vacuum-separated HfO2 (001) slab containing 6 cation planes and constructed from the non-centrosymmetric orthorhombic structure (space group Pca2_1), polar axis c, 1×2 cell, with 2 × (OH⁻ added on the positive face and H⁺ added on the negative face), doped with 1 La for Hf and 1 interstitial H per 52 Å² cell, dopants in the middle layers by r2SCAN+rVV10 (remark: not checked against measurements; sensitive to the arrangement of H; the k-mesh can miss a band edge) => ionisation energy (polarization's positive face) 6.91 eV, ionisation energy (polarization's negative face) 6.99 eV, electron affinity (polarization's positive face) 2.61 eV, electron affinity (polarization's negative face) 2.69 eV, calculated band gap (counting any surface states) 4.30 eV
Si, H–C complex (H_i–C_i), charge 0, spin 1/2, about C1 symmetry, nucleus: Si with 1 C at 1.91 Å and 3 Si at 2.32 to 2.44 Å, 2.77 Å from the atom with the most spin by PBEsol on HSE06 geometries => net spin on the atom (in its Voronoi cell) 0.022 electrons
a-In-Ga-O (cation ratio In:Ga = 1:1), O atom (bonded to 1 In and 2 Ga at 1.80 to 2.24 Å), defect-free, melt-quenched sample 3 by r2SCAN with semicore states (remark: such values missed their lab check; a learned potential made the glass; the sign means little, as η is near 1) => quadrupole coupling C_Q of ¹⁷O 4.49 MHz
gas-phase reaction Pd(nacnac)2 → Pd(nacnac) + nacnac, nacnac: N,N'-dimethyl-2,4-pentanediiminato by r2SCAN-D4//PBE0-D3(BJ) (remark: not checked against measurements) => bond dissociation enthalpy at 298 K 315.1 kJ/mol